DFT results

We ran PBEsol with a finer k-mesh on r2SCAN+rVV10 geometries on the short-circuited Mo(110)/Pca2_1-HfO2(001)/Mo(110) heterostructure (8 cation planes thick, bcc Mo strained to fit the film, abrupt single-domain model, polarization counted from cubic fluorite, with 1/2 O removed for each outermost cation at its top interface, polarized toward the top interface) (remark: not checked against measurements; includes any change in the interface's reconstruction) and found that its energy change from the stoichiometric interface (relative to O2 at 0 K, uncorrected) is 4.64 eV per O removed. We ran hybrid DFT (HSE06) on an O vacancy near the interface of HfO2 on Si(001) (6.5 Å into the amorphous HfO2 from interface 1, the upper (001) face of Si against HfO2, total charge +1, reaction: H in the O vacancy → the vacancy + H on a nearby anion) (remark: one path at one site in one model; not checked against measurements) and found that its forward barrier is 2.43 eV, its reverse barrier is 0.14 eV and its reaction energy (final less initial state) is 2.29 eV. When an O atom (neighbours Zn at 1.93 Å (which has 4 O), Zn at 1.97 Å (4 O), In at 2.11 Å (6 O), Zn at 2.11 Å (4 O)) in amorphous In-Zn-O with In:Zn = 1:1 (defect-free, quenched sample 5) is calculated with DFT (r2SCAN) (remark: not checked against measurements; a learned potential made the glass), the initial-state O 1s binding-energy shift (relative to its element's mean in the defect-free film) is -0.01 eV. When an O atom (bonded to 3 In and 1 Zn; 3.55 Å from the defect) at an O vacancy (charge +2; the missing O was bonded to 4 In; nearest metals In at 2.2 Å, In at 2.4 Å, In at 2.5 Å, In at 2.8 Å and Zn at 3.3 Å) in a-In–Ga–Zn–O with cation ratio In:Ga:Zn = 3:1:1 is calculated with DFT (r2SCAN) (remark: such values missed their lab check; a learned potential made the glass; includes a lasting rearrangement of the glass), the quadrupole coupling C_Q of ¹⁷O is 3.14 MHz and the field-gradient asymmetry η is 0.74.